Simulation summary

r²SCAN+rVV10 gives monoclinic BiIn2SbTe4 [#10] a bulk modulus of 39 GPa. r2SCAN gives cubic ScNiRuSn [#216] a bulk modulus of 156 GPa.